DFT results

Ni2Si (dinickel silicide) [Pnma], Cl on the Si site; DFT (r2SCAN); defect relaxation volume (192-site supercell) 6.7 Å³; nearest defect atom–Ni distance 2.23 Å; off-center displacement of the Cl defect atom 0.22 Å; net atomic charge of the Cl defect atom from Bader analysis -0.61 e